When the reaction SiO* → O* + Si* on Mo(110) precovered with 10.7 O per nm² (1.12 nm² cell) is calculated with harmonic transition-state theory on RPBE//rev-vdW-DF2 (remark: the layer has a lower arrangement that the search missed; the saddle has no imaginary mode on a rigid slab; the layer rearranges into a higher form than its reference, and a lower one may exist; any barrier to entering the layer is left out), the decadic logarithm of the reactive sticking coefficient at 300 °C in the absence of blocking by the layer is 0.0.
When the reaction AlH3(N(CH3)3)* → AlH3* + N(CH3)3* on Ir(111) precovered with 11.6 F per nm² (1.03 nm² cell) is calculated with harmonic transition-state theory on r2SCAN+rVV10//rev-vdW-DF2 (remark: the same calculation in rev-vdW-DF2 missed its lab check on clean surfaces' barriers; only an estimate, as no saddle converged; may be too fast, as any rise to the separated fragments isn't counted), the decadic logarithm of the reactive sticking coefficient at 300 °C in the absence of blocking by the layer is 0.0.
When the reaction Ru(C6H6)(chd)* → Ru(cyclo[CCHCHCHCHCH])(chd)* + H* on Ru(0001) precovered with 5.0 O per nm² (1.59 nm² cell, chd: 1,3-cyclohexadiene) is calculated with harmonic transition-state theory on optB88-vdW//rev-vdW-DF2 (remark: the same calculation in rev-vdW-DF2 missed its lab check on clean surfaces' barriers; any barrier to entering the layer is left out; may be too fast, as any rise to the separated fragments isn't counted), the decadic logarithm of the reactive sticking coefficient at 300 °C in the absence of blocking by the layer is 0.0.
We ran harmonic transition-state theory on rev-vdW-DF2 on the reaction Rh(C2H4)2(acac)* → Rh(CH3C(O)CHC(CH2)O)(C2H4)2* + H* on Rh(111) precovered with 23.5 B per nm² (1.57 nm² cell, acac: acetylacetonate) (remark: this method missed its lab check on clean surfaces' barriers; the layer has a lower arrangement that the search missed; the search may have missed a lower arrangement of the layer) and found that its log10 of the fraction of gas-phase collisions with the surface that lead to reaction at 300 °C is -0.1.
When MoO2Cl2(ads) → MoO2Cl(ads) + Cl(ads) on MoSi2(112) (tetragonal, Si termination, O precoverage 7.3 nm⁻²) (1.24 nm² cell) is calculated with harmonic transition-state theory on RPBE//rev-vdW-DF2 (remark: the layer has a lower arrangement that the search missed; the surface itself rearranges; may include a further rebuilding of the surface; may be too fast, as any rise to the separated fragments isn't counted), the decadic logarithm of the reactive sticking coefficient at 300 °C in the absence of blocking by the layer is 0.0.
When the reaction Ni(tmeda)Cl2* → Ni(CH3N(CH2)CH2CH2N(CH3)CH3)Cl2* + H* on Al/Ni-terminated NiAl(110) precovered with 6.1 Cl per nm² (1.64 nm² cell, tmeda: tetramethylethylenediamine) is calculated with harmonic transition-state theory on r2SCAN+rVV10//rev-vdW-DF2 (remark: the same calculation in rev-vdW-DF2 missed its lab check on clean surfaces' barriers; the search may have missed a lower arrangement of the layer; the barrier may be too low, as DFT didn't follow the whole path; any barrier to entering the layer is left out; may be too fast, as any rise to the separated fragments isn't counted; may be bound too weakly, as this method favours another spin), the decadic logarithm of the reactive sticking coefficient at 300 °C in the absence of blocking by the layer is -1.1.
When the reaction Cu(iPr-amd)* → Cu(CH3CH(CH2)NC(CH3)NCH(CH3)CH3)* + H* on Al-terminated θ-CuAl2(001) precovered with 21.9 Cu per nm² (1.83 nm² cell, iPr-amd: N,N'-diisopropylacetamidinate) is calculated with harmonic transition-state theory on r2SCAN+rVV10//rev-vdW-DF2 (remark: the same calculation in rev-vdW-DF2 missed its lab check on clean surfaces' barriers; the surface itself rearranges; counts from the reactant's rearranged layer; the top may be too high, as its layer is in a higher form than the reactant's; the layer is metastable; may be too fast, as any rise to the separated fragments isn't counted), the log10 of the fraction of gas-phase collisions with the surface that lead to reaction at 300 °C is 0.0.